DFT results

formula; symmetry; case; theory; remark; result
BaZn2GeGa; I4mm; -; DFT-LDA; -; D(E) averaged from about 0.2 eV below to about 0.2 eV above E_F 0.313 states/eV per atom
orthorhombic copper germanium selenide; -; +0.5% biaxial strain in the (001) plane; BEEF-vdW; -; "D(E) averaged from about 0.2 eV below to about 0.2 eV above E_F 0.186 states/eV per atom; strain energy 0.211 meV atom⁻¹; average in-plane stress (σ_xx + σ_yy)/2 (tensile > 0) 0.310 GPa"
TiAl2; Cmmm, #65; -; r2SCAN meta-GGA; -; D(E) averaged from about 0.2 eV below to about 0.2 eV above E_F 0.397 states/eV per atom
ScHfZr3; Cm, #8; +0.8% biaxial strain in the (001) plane; r2SCAN meta-GGA; -; "D(E) averaged from about 0.2 eV below to about 0.2 eV above E_F 1.424 states/eV per atom; strain energy 1.212 meV atom⁻¹; average in-plane stress (σ_xx + σ_yy)/2 (tensile > 0) 0.981 GPa"
Sr2AgSi; Amm2, #38; -; PBEsol+SOC; -; "D(E) averaged from about 0.2 eV below to about 0.2 eV above E_F 0.611 states/eV per atom; average band velocity magnitude at E_F 3.301 10⁵ m/s"
InAl3N2Sb2; Cm; -; r²SCAN+SOC; -; D(E) averaged from about 0.2 eV below to about 0.2 eV above E_F 0.216 states/eV per atom
ZrCuGe2; P4/nmm, #129; -; DFT-LDA; -; D(E) averaged from about 0.2 eV below to about 0.2 eV above E_F 0.412 states/eV per atom
Sc3ZrO; Pm-3m, #221; -; r2SCAN meta-GGA; -; "D(E) averaged from about 0.2 eV below to about 0.2 eV above E_F 1.422 states/eV per atom; G_VRH 34.26 GPa; aggregate Young's modulus Y (VRH) 91.45 GPa; stiffness matrix element C11 110.9 GPa; stiffness matrix element C12 82.98 GPa; stiffness matrix element C44 61.51 GPa"
Mg2PtSn; P4/mmm, #123; -; r2SCAN meta-GGA; -; "D(E) averaged from about 0.2 eV below to about 0.2 eV above E_F 0.352 states/eV per atom; unscreened plasma energy averaged over polarisation directions 7.656 eV; basal-plane Drude plasma energy ħω_p 8.092 eV; intraband plasma frequency ω_p (E ∥ c) 6.698 eV; product of resistivity and electron mean free path, averaged over directions 10.07 10⁻¹⁶ Ω m²; ab-plane ρ × λ 9.264 10⁻¹⁶ Ω m²"
HfAu4Si; Cmmm, #65; on the lattice of HfAu4Ga; r2SCAN meta-GGA; -; "D(E) averaged from about 0.2 eV below to about 0.2 eV above E_F 0.217 states/eV per atom; unscreened plasma energy averaged over polarisation directions 4.404 eV; product of resistivity and electron mean free path, averaged over directions 20.84 10⁻¹⁶ Ω m²"
Au3SeF2; Immm, #71; -; MS-PBEl; -; D(E) averaged from about 0.2 eV below to about 0.2 eV above E_F 0.218 states/eV per atom
Sc2IrGa; Fm-3m, #225; -; DFT-LDA; -; "D(E) averaged from about 0.2 eV below to about 0.2 eV above E_F 0.453 states/eV per atom; average band velocity magnitude at E_F 4.843 10⁵ m/s"
Al5N2P2Sb; R3m; +2.25% uniaxial strain along [11-20]; r²SCAN+SOC; -; D(E) averaged from about 0.2 eV below to about 0.2 eV above E_F 0.153 states/eV per atom
ordered HgBr0.5I0.5; P42cm, #101; -; MS-B86bl; -; D(E) averaged from about 0.2 eV below to about 0.2 eV above E_F 0.972 states/eV per atom
Sc3CuAl2; P4/mmm, #123; -; HSE06 hybrid DFT; -; "D(E) averaged from about 0.2 eV below to about 0.2 eV above E_F 0.417 states/eV per atom; G_VRH 51.12 GPa; aggregate Young's modulus Y (VRH) 127.2 GPa; stiffness matrix element C11 123.0 GPa; stiffness matrix element C12 54.75 GPa; stiffness matrix element C13 69.20 GPa"
Nb2Ni; I4/mcm, #140; +2.4% biaxial strain in the (100) plane; HSE06 hybrid DFT; -; "D(E) averaged from about 0.2 eV below to about 0.2 eV above E_F 0.788 states/eV per atom; strain energy 13.59 meV atom⁻¹; average in-plane stress (σ_xx + σ_yy)/2 (tensile > 0) 6.010 GPa"
HfIr7; Fm-3m, #225; -; rVV10; -; D(E) averaged from about 0.2 eV below to about 0.2 eV above E_F 0.800 states/eV per atom
Ti6N; P-31m; +1% biaxial strain in the (0001) plane; DFT-LDA; -; D(E) averaged from about 0.2 eV below to about 0.2 eV above E_F 0.947 states/eV per atom
HfGe; P63/mmc, #194; started as wurtzite; r²SCAN-L; -; "D(E) averaged from about 0.2 eV below to about 0.2 eV above E_F 0.168 states/eV per atom; ΔE relative to Fm-3m 336.9 meV atom⁻¹"
beta-molybdenum digermanide; -; +1.6% uniaxial strain along [001], other dimensions held; r2SCAN meta-GGA; -; "D(E) averaged from about 0.2 eV below to about 0.2 eV above E_F 0.191 states/eV per atom; average band velocity magnitude at E_F 4.095 10⁵ m/s; strain energy 4.400 meV atom⁻¹; axial stress under uniaxial loading (tensile positive) 5.475 GPa"
Hf5Al2; C2/m, #12; at 6 GPa; r2SCAN meta-GGA; -; D(E) averaged from about 0.2 eV below to about 0.2 eV above E_F 0.840 states/eV per atom
W5Ru3; Pm, #6; -; TPSS; -; D(E) averaged from about 0.2 eV below to about 0.2 eV above E_F 0.840 states/eV per atom
FeIr7; Fm-3m; at 20 GPa; GGA-PBEsol; "not the ground state; doubtful"; D(E) averaged from about 0.2 eV below to about 0.2 eV above E_F 1.024 states/eV per atom
CaLa2Te3; P-3m1; +3.6% shear strain between [0001] and [1-100]; r2SCAN meta-GGA; -; "D(E) averaged from about 0.2 eV below to about 0.2 eV above E_F 0.449 states/eV per atom; strain energy 5.720 meV atom⁻¹; shear stress 1.523 GPa"
TiMoRu6; P4/mmm, #123; -; r2SCAN meta-GGA; -; D(E) averaged from about 0.2 eV below to about 0.2 eV above E_F 1.135 states/eV per atom
Sc3AlSi2; Immm, #71; -; HSE06 hybrid DFT; -; D(E) averaged from about 0.2 eV below to about 0.2 eV above E_F 0.447 states/eV per atom
ZrCu2Ga; Fm-3m, #225; -0.75% uniaxial strain along [111]; r²SCAN+rVV10+SOC; -; "D(E) averaged from about 0.2 eV below to about 0.2 eV above E_F 0.276 states/eV per atom; average band velocity magnitude at E_F 7.980 10⁵ m/s; strain energy 0.433 meV atom⁻¹; axial stress under uniaxial loading (tensile positive) -1.330 GPa"
MoAs2; C2/m; -; r²SCAN+D3(BJ); -; D(E) averaged from about 0.2 eV below to about 0.2 eV above E_F 0.312 states/eV per atom
Cs2ZnF5; P4/mmm, #123; +2% biaxial strain in the (001) plane, other dimensions held; HSE06 hybrid DFT; doubtful: the average over energy may be far from the value at the Fermi level itself, and can even change the other way; D(E) averaged from about 0.2 eV below to about 0.2 eV above E_F 0.716 states/eV per atom
RuPt; Pm-3m; -; HSE06 hybrid DFT; -; "D(E) averaged from about 0.2 eV below to about 0.2 eV above E_F 0.854 states/eV per atom; average band velocity magnitude at E_F 6.289 10⁵ m/s"
Pt5Mg; P4/mmm, #123; -; HSE06 hybrid DFT; -; "D(E) averaged from about 0.2 eV below to about 0.2 eV above E_F 0.815 states/eV per atom; stiffness matrix element C11 344.9 GPa; stiffness matrix element C12 103.0 GPa; stiffness matrix element C13 201.7 GPa; stiffness matrix element C33 269.5 GPa; stiffness matrix element C44 83.51 GPa"
ZrFe4Au; F-43m, #216; -1% biaxial strain in the (001) plane; r²SCAN+rVV10; -; "D(E) averaged from about 0.2 eV below to about 0.2 eV above E_F 0.434 states/eV per atom; spin polarization around the Fermi energy -19.11 %; maximum spin magnetic moment on a single atom 2.636 μB"